{"formula": "Ru2Al3", "sg": "No. 139", "case": "vacancy-assisted potassium migration, substitutional on the Al site, paired with V_Al", "xc": "RPBE on r2SCAN geometries", "remark": "the same calculation in r2SCAN missed its lab check; an upper bound", "extrinsic diffusion activation energy (fixed vacancy concentration) [eV]": 0.88}
{"formula": "TaN", "sg": "No. 189", "case": "vacancy-assisted ruthenium migration, substitutional on the Ta site, paired with V_Ta", "xc": "PBEsol on r2SCAN geometries", "remark": "the same calculation in r2SCAN missed its lab check; may not be converged with the cell's size", "extrinsic diffusion activation energy (fixed vacancy concentration) [eV]": 3.63}